[Rh(NH<sub>3</sub>)<sub>5</sub>(H<sub>2</sub>O)]^3+ + NH<sub>3</sub> <=> [Rh(NH<sub>3</sub>)<sub>6</sub>]^3+ + H<sub>2</sub>O (aqueous) was studied in DLPNO-CCSD(T)/CBS//B3LYP-D4 plus ωB97M-V/SMD solvation with no outer waters (remark: the same calculation in ωB97M-V/SMD missed its lab check; the method's mean absolute error on like measurements is 9.5 log units), where its log10 of the binding constant at 25 °C equals 10.1. perovskite SrZrO3 with 1 Sc for Zr and 1 Ta for Zr in 8 formula units (lowest arrangement found, stress-free, space group P-1, pseudocubic axes a ≤ b ≤ c) was studied in PBEsol on r2SCAN+rVV10 geometries (remark: this method missed its lab check), where its optical permittivity along a equals 4.66, its optical permittivity along b equals 4.69 and its optical permittivity along c equals 4.70. Within r2SCAN on HSE06 geometries, the Si<sub>P</sub> defect in 3C-gallium monophosphide (charge 0, spin 1/2, about Cs symmetry, nucleus: P with 4 Ga at 2.36 to 2.39 Å, 3.82 Å from the atom with the most spin, mean of 2 alike) (remark: probably depends on the cell's size; sensitive to the k-mesh; the isotropic part lacks core polarization) is found to have an isotropic ³¹P hyperfine coupling a of 31.7 MHz and an axial ³¹P hyperfine coupling b (A∥ = a + 2b) of 18.9 MHz. gaseous Al(C5Me5) (name: (pentamethylcyclopentadienyl)aluminium) was studied in binary-encounter-Bethe (BEB) theory on G0W0 levels//ωB97X-D3(BJ) (remark: not checked against measurements), where its total electron-impact ionization cross section at 8 eV equals 0.227 Å², its total electron-impact ionization cross section at 10 eV equals 1.89 Å², its total electron-impact ionization cross section at 12 eV equals 3.51 Å², its total electron-impact ionization cross section at 15 eV equals 6.73 Å², its total electron-impact ionization cross section at 20 eV equals 13.6 Å² and its total electron-impact ionization cross section at 30 eV equals 22.8 Å².